We ran r²SCAN+rVV10 on C2H8MgN2O4S2 (P21/c) (at 8 GPa) (remark: doubtful) and found that its reciprocal of the direction-averaged inverse hole effective mass is 3.634 m_e.
We ran hybrid DFT (HSE06) on MnTcF6 (Fm-3m) (spins alternating (001) planes) and found that its calculated band gap is 3.5 eV.
We ran hybrid DFT (HSE06) on MgMnSe2 (P-4m2) and found that its CBM effective mass is 0.17 m_e.
We ran hybrid DFT (HSE06) on LaOs2Cd2C (P4/mmm) and found that its lowest optical-branch frequency at the BZ center (negative for an imaginary mode) is 47.03 1/cm.
We ran r²SCAN+rVV10 on Fe5Si (P-3m1) (+0.5% biaxial strain in the (0001) plane) and found that its DOS near E_F (about ±0.2 eV) is 0.639 states/eV per atom, its spin polarisation in the vicinity of the Fermi level is -44.98 % and its maximum atom-resolved spin moment is 2.666 Bohr magnetons.
We ran DFT (PBEsol) on In2HfBr2I4 (C2/m) (remark: doubtful) and found that its CBM effective mass is 0.91 m_e.
When Hf4Ge3Sn (Cmm2) is calculated with hybrid DFT (HSE06), the calculated band gap is 0.0 eV.
When C16H10ZnN4O2 (P-1) (at 1 GPa) is calculated with r²SCAN+D3(BJ) (remark: doubtful), the CBM effective mass is 7.03 m_e.
We ran MACE-MPA-0 (machine-learned potential) on Ni6ZnGe (P-6m2) and found that its compression modulus is 170 GPa.
We ran EAM (force field) on NiCu5 (Cmmm) (at 5 GPa) and found that its compression modulus is 145 GPa.
We ran HSE06+D3(BJ) on C14H16Ag2N6O8 (P-1) (at 4 GPa) and found that its calculated band gap is 3.9 eV.
When scheelite-type calcium molybdenum oxide (I41/a) is calculated with hybrid DFT (HSE06), the CBM effective mass is 2.36 m_e.
We ran DFT (PBEsol) on La2Cu2Au3 (C2/m) (at 3 GPa) and found that its optical reflectivity at a wavelength of 589 nm is 54.65 %, its 589 nm refractive index is 2.586, its Im(ñ) at 589 nm is 3.155, its 193 nm refractive index is 1.397 and its Im(ñ) at 193 nm is 2.002.
We ran DFT (LDA) on Na2LiWO3Br3 (R3) (remark: doubtful: it includes the strain energy of another functional's geometry) and found that its formation energy per atom is -2.0 eV/atom.
We ran DFT (PBEsol) on PtGe2SSe2 (P3m1) and found that its formation energy per atom is -0.2 eV/atom.
We ran MS-B86bl on Mo3VS8 (P-6m2) (+0.75% biaxial strain in the (0001) plane) and found that its DOS near E_F (about ±0.4 eV) is 0.104 states/eV per atom, its spin polarisation in the vicinity of the Fermi level is -46.63 % and its maximum atom-resolved spin moment is 0.977 Bohr magnetons.
When Ag12Al5Zn (P-62m) is calculated with hybrid DFT (HSE06), the formation energy per atom is -0.1 eV/atom.
We ran MACE-MPA-0 (machine-learned potential) on Ca2Pd3AgIn4 (P-4m2) and found that its formation energy per atom is -0.5 eV/atom.
We ran hybrid DFT (HSE06) on NaFe2BiO6 (R3) (no spin) and found that its calculated band gap is 0.0 eV.
When Mg2Hg5S5Se2 (Cm) is calculated with DFT (r2SCAN), the photon energy at which the absorption coefficient reaches 10 μm⁻¹ is 2.000 eV, the optical reflectivity at a wavelength of 589 nm is 23.98 %, the 589 nm refractive index is 2.818, the Im(ñ) at 589 nm is 0.501, the 193 nm refractive index is 2.239 and the Im(ñ) at 193 nm is 1.333.
When Fe5Al4Ge (P4/mmm) is calculated with DFT (PBEsol), the crystal density is 6.648 g/cm³, the avg. NN distance r_NN is 2.450 angstrom, the lattice parameter along the a axis is 2.846 angstrom, the unit-cell parameter c is 14.18 angstrom and the avg. 1NN shell distance (Fe site) is 2.547 angstrom.
When U2OsC2 (I4/mmm) (+3.6% biaxial strain in the (001) plane, other dimensions held) is calculated with DFT (PBEsol), the calculated band gap is 0.0 eV.
We ran DFT (PBEsol) on FePdP (P4/nmm) (remark: doubtful: two programs disagree under PBEsol) and found that its 589 nm refractive index is 3.444 and its Im(ñ) at 589 nm is 2.965.
When TaSn3SSe7 (P3m1) is calculated with rVV10 (remark: without LO-TO splitting), the highest Γ-point phonon frequency is 297 1/cm.